Simulation summary

tetragonal SrTiO₃, point defect Mg_Ti, charge -2 by r²SCAN (remark: such values missed their lab check, which had only other elements) -> initial-state Sr 3d binding-energy shift from the perfect crystal (mean over 3 atoms 3.3 Å from the defect's centre) 0.06 eV, initial-state Sr 3d binding-energy shift from the perfect crystal (mean over 5 atoms 3.4 Å from the defect's centre) 0.06 eV, initial-state Ti 2p binding-energy shift from the perfect crystal (one atom 3.8 Å from the defect's centre) -0.29 eV, initial-state Ti 2p binding-energy shift from the perfect crystal (mean over 2 atoms 3.9 Å from the defect's centre) -0.30 eV